the gas-phase reaction MoCl4 + NH3 → MoCl3(NH2) + HCl / transition-state theory on CCSD(T)//PBE0-D3(BJ) (remark: not checked against measurements; the barrier from the reactants' complex may be much higher) / common logarithm of the pseudo-unimolecular rate constant in s⁻¹ at 200 °C with the co-reactant at 100 Pa: -2.5 / common logarithm of the pseudo-unimolecular rate constant in s⁻¹ at 300 °C with the co-reactant at 100 Pa: -1.4 / common logarithm of the pseudo-unimolecular rate constant in s⁻¹ at 400 °C with the co-reactant at 100 Pa: -0.6
Na atom inserted into amorphous La2Si2O7, charge +1, mean over cells / DD-PBE0 on r2SCAN geometries (remark: not checked against measurements; a learned potential made the glass) / barrier to diffuse 10 Å from its lowest-energy site: 1.89 eV
α-Al2O3 (space group R-3c), Ni dopant on an Al site (NiAl), charge +1, no free-carrier scattering, 1e20 defects/cm³ / HSE06 (partly with r2SCAN force constants) + T-matrix and Boltzmann transport (remark: the same calculation in r2SCAN missed its lab check on dopants that give free carriers; the defect's scattering is probably a little low) / average phonon-defect scattering rate at 2 THz due to force-constant changes only: 0.10 ns⁻¹ / average phonon-defect scattering rate at 3 THz due to force-constant changes only: 0.57 ns⁻¹ / average phonon-defect scattering rate at 4 THz due to force-constant changes only: 1.9 ns⁻¹ / average phonon-defect scattering rate at 6 THz due to force-constant changes only: 11 ns⁻¹ / average phonon-defect scattering rate at 8 THz due to force-constant changes only: 32 ns⁻¹ / average phonon-defect scattering rate at 12 THz due to force-constant changes only: 62 ns⁻¹
vanadium–chromium neutral-atom pair in isolation, lowest electronic state found, classical scattering by the repulsive part of the potential, by centre-of-mass energy / scalar-relativistic CCSD(T) (remark: not checked against measurements; less sure, as one determinant describes the pair poorly) / momentum transfer cross-section σmt at a collision energy of 100 eV: 2.77 Å² / momentum transfer cross-section σmt at a collision energy of 300 eV: 1.76 Å² / momentum transfer cross-section σmt at a collision energy of 1000 eV: 0.985 Å² / momentum transfer cross-section σmt at a collision energy of 3000 eV: 0.489 Å²